DFT results

crystal & space group & case & theory & bulk modulus K [GPa] \\
\hline
CuAu-ordered Ga0.5Al0.5N & - & +2.4% isotropic strain within the (001) plane & PBEsol & 179 \\
Mg3STe2 & I-4m2, tetragonal & - & PET-MAD-S 1.6+D3(BJ) (machine-learned potential) & 43 \\
ordered Sc0.5In0.5N & P3m1, trigonal & - & MACE-MPA-0 (machine-learned potential) & 110 \\
cubic LuH2 & - & - & PBEsol & 99 \\